DFT results

Compound & Theory & Total magnetic moment per atom [Bohr magnetons per atom] \\
\hline
spinel CdIn2S4 & HSE06 & 0.00 \\